amorphous InGaZnO4, Ga atom (bonded to 4 O; 2.75 Å from the defect) at interstitial H (charge -1; as a hydroxyl; nearest metals Ga at 2.4 Å, In at 2.6 Å, Ga at 2.7 Å, Zn at 2.8 Å and In at 3.3 Å) by r²SCAN (remark: such values missed their lab check; a learned potential made the glass; it may ionize in a larger cell; metals trap two of the electrons, and in HSE06 such forms are almost never as stable as charge +1) => C_Q (e²qQ/h) of ⁷¹Ga -16.4 MHz, EFG asymmetry parameter η 0.46